ZB GaAs, Be_Ga-Te_As, charge state 0, C_3v symmetry / RPBE at r²SCAN's lattice / mean distance from Be to 3 As neighbours (for the defect's Be, 64-site cell, one k-point): 2.242 Å